With PBE+D3(BJ), we obtain for HfZrSnS6 (space group P3m1) (-2% biaxial strain in the (0001) plane) a volume of 21 A^3/atom. Calculations on Zn6Te5S (space group P31m) with Stillinger-Weber (force field) yield a volume of 27 A^3/atom.